| Compound | Symmetry | Theory | Remark | Energy of mixing from In5GaP6 and In5GaAs6 in the Pm structure [meV/atom] |
|---|---|---|---|---|
| GaIn<sub>5</sub>As<sub>3</sub>P<sub>3</sub> | Pm | WC | doubtful: it includes the strain energy of another functional's geometry | 5.692 |